{"formula": "AlN", "sg": "P63mc", "case": "cleavage on the (10-11) plane, wurtzite structure, cut between atomic planes 0.39 Å apart, with Al outermost on both sides", "xc": "HSE06 on r²SCAN geometries", "remark": "not checked against measurements; may depend on the slab's thickness", "relaxed work of separation (both faces together, in the 1×1 cell) [J/m²]": 6.94}
{"formula": "alpha-diarsenic triselenide", "case": "Sc at the As position (Sc(As)), 3-fold Se-coordinated 4e site, d_avg = 2.42 Å, growth conditions minimizing the formation energy, μ_Sc = -4.61 eV and μ_As = 0 eV with the elemental references set to zero", "xc": "r²SCAN+rVV10 with HSE06 band edges", "remark": "not checked against measurements", "formation energy with Fermi level at valence band top (charge +2) [eV]": 0.94, "formation energy with Fermi level at valence band top (charge +1) [eV]": 1.17, "formation energy with Fermi level at valence band top (charge 0) [eV]": 1.30, "formation energy with Fermi level at valence band top (charge -1) [eV]": 3.02, "formation energy with Fermi level in mid gap [eV]": 1.30}
{"formula": "monoclinic hafnium(IV) oxide", "case": "Ta–Ba complex (Ta(Hf)–Ba(Hf)), charge 0, spin 1/2, about C1 symmetry, nucleus: Hf with 7 O at 2.00 to 2.77 Å, 2.77 Å from the atom with the most spin", "xc": "PBEsol on HSE06 geometries", "remark": "this charge is never the stable one", "net spin on the atom (in its Voronoi cell) [electrons]": -0.005}
{"formula": "H interstitial near the interface of SiO₂ and Si₀.₅Ge₀.₅(001) strained to Si", "case": "0.9 Å deep in the amorphous SiO₂ measured from interface #2, number of bonds: 1 to O for charge +1 e, 1 to Si for charge -1 e", "xc": "HSE06", "remark": "one site in one model; its rebonding leaves an atom further out short of a bond; this method missed its lab check", "transition level above valence band of Si0.5Ge0.5 (+1/0) [eV]": 0.30, "transition level below conduction band of Si0.5Ge0.5 (+1/0) [eV]": 0.44, "transition level above valence band of amorphous SiO2 (+1/0) [eV]": 4.91, "transition level below conduction band of amorphous SiO2 (+1/0) [eV]": 2.56, "transition level above valence band of Si0.5Ge0.5 (0/-1) [eV]": 0.40, "transition level below conduction band of Si0.5Ge0.5 (0/-1) [eV]": 0.34}